First-principles data

r2SCAN+rVV10 predicts that the (-111) surface of monoclinic ZrO2, bare at first, then loaded with 3.0 HCl per nm² (simulation cell with a 1.33 nm² cross-section parallel to the surface) (remark: a rebuilt layer, which a real surface needn't reach) has a VBM of the upper half of the slab vs. vacuum of -7.34 eV and a LUMO energy of the top half of the slab with respect to the vacuum level of -3.12 eV.
HSE06//r2SCAN+rVV10 predicts that the dimer-reconstructed Ge(100)-(2×1) surface with each dimer atom capped by one H (simulation cell with a 1.28 nm² cross-section parallel to the surface) has a VBM of the upper half of the slab vs. vacuum of -5.09 eV and a LUMO energy of the top half of the slab with respect to the vacuum level of -3.35 eV.
HSE06//r2SCAN+rVV10 gives β-Si3N4(10-10) bearing 4.5 NH2 and 4.5 NH per nm², following the adsorption of 6.0 HCl per nm² (simulation cell with a 1.32 nm² cross-section parallel to the surface) a VBM of the upper half of the slab vs. vacuum of -6.25 eV and a LUMO energy of the top half of the slab with respect to the vacuum level of -0.96 eV.